When Cs₂F₆InNa in Fm-3m is calculated with HSE06, the Poisson's ratio νH in the Hill approximation is 0.277, the longitudinal sound velocity vl (polycrystalline) is 3.529 km/s, the transverse acoustic velocity vT in polycrystalline form is 1.960 km/s and the Debye temperature ΘD from the average sound velocity is 247.6 K.
When H₆Rb₃Rh in Fm-3m is calculated with r²SCAN, the Poisson's ratio νH in the Hill approximation is 0.246, the longitudinal sound velocity vl (polycrystalline) is 3.535 km/s, the transverse acoustic velocity vT in polycrystalline form is 2.051 km/s and the Debye temperature ΘD from the average sound velocity is 266.6 K.
We ran vdW-DF-C09 on IrTa₇ in Im-3m and found that its Poisson's ratio νH in the Hill approximation is 0.381, its longitudinal sound velocity vl (polycrystalline) is 4.216 km/s, its transverse acoustic velocity vT in polycrystalline form is 1.851 km/s and its Debye temperature ΘD from the average sound velocity is 241.7 K.
When Mg2GeS4 in Fd-3m is calculated with GGA-PBEsol, the Poisson's ratio νH in the Hill approximation is 0.292, the longitudinal sound velocity vl (polycrystalline) is 6.388 km/s, the transverse acoustic velocity vT in polycrystalline form is 3.463 km/s and the Debye temperature ΘD from the average sound velocity is 428.7 K.
We ran vdW-DF2 on Sc6Al2O in Fm-3m and found that its Poisson's ratio νH in the Hill approximation is 0.258, its longitudinal sound velocity vl (polycrystalline) is 6.517 km/s, its transverse acoustic velocity vT in polycrystalline form is 3.722 km/s and its Debye temperature ΘD from the average sound velocity is 455.5 K.
We ran WC on KTaO3 in Pm-3m (started as Pm-3m) and found that its Poisson's ratio νH in the Hill approximation is 0.238, its longitudinal sound velocity vl (polycrystalline) is 7.304 km/s, its transverse acoustic velocity vT in polycrystalline form is 4.281 km/s and its Debye temperature ΘD from the average sound velocity is 605.4 K. When it is measured, the Poisson's ratio is 0.27 and the Debye temperature is 594 K (cubic perovskite, from elastic constants).
We ran GGA-PBEsol on FeCu2Zn in P4/mmm (remark: doubtful) and found that its Poisson's ratio νH in the Hill approximation is 0.314, its longitudinal sound velocity vl (polycrystalline) is 5.245 km/s, its transverse acoustic velocity vT in polycrystalline form is 2.730 km/s and its Debye temperature ΘD from the average sound velocity is 399.9 K.
When AlBa₂NbO₆ in Fm-3m is calculated with GGA-PBEsol, the Poisson's ratio νH in the Hill approximation is 0.249, the longitudinal sound velocity vl (polycrystalline) is 6.927 km/s, the transverse acoustic velocity vT in polycrystalline form is 4.003 km/s and the Debye temperature ΘD from the average sound velocity is 570.3 K.
We ran r²SCAN on cubic CaO₃Si perovskite and found that its Poisson's ratio νH in the Hill approximation is 0.216, its longitudinal sound velocity vl (polycrystalline) is 10.55 km/s, its transverse acoustic velocity vT in polycrystalline form is 6.350 km/s and its Debye temperature ΘD from the average sound velocity is 1001 K. When CaO3Si (wollastonite, P-1) is measured, the longitudinal speed of sound is 7.48 km/s, the transverse speed of sound is 4.26 km/s and the Debye temperature is 594 K (from elastic constants).
When CaS₃Si in Pm-3m is calculated with HISS, the Poisson's ratio νH in the Hill approximation is 0.269, the longitudinal sound velocity vl (polycrystalline) is 7.197 km/s, the transverse acoustic velocity vT in polycrystalline form is 4.047 km/s and the Debye temperature ΘD from the average sound velocity is 502.5 K.
When Fe₂Mn₃Pd in P3m1 (on the lattice of Mn3Fe2Ni) is calculated with r²SCAN, the Poisson's ratio νH in the Hill approximation is 0.333, the longitudinal sound velocity vl (polycrystalline) is 5.599 km/s, the transverse acoustic velocity vT in polycrystalline form is 2.801 km/s and the Debye temperature ΘD from the average sound velocity is 399.3 K.
We ran GGA-PBEsol on BaBiN₃ in Pm-3m and found that its Poisson's ratio νH in the Hill approximation is 0.344, its longitudinal sound velocity vl (polycrystalline) is 4.261 km/s, its transverse acoustic velocity vT in polycrystalline form is 2.079 km/s and its Debye temperature ΘD from the average sound velocity is 272.8 K.